Computed values

PBEsol+DMFT gives ScCo2Al in Fm-3m, cubic (at the lattice parameters of ScCo2Sn) a calculated electronic band gap of 0.00 eV.

B3LYP gives 1T-HfS2 (at p = 4.5 GPa) a calculated electronic band gap of 1.92 eV. When HfS2 (P-3m1) at ambient pressure is measured, the band gap is 1.96 eV.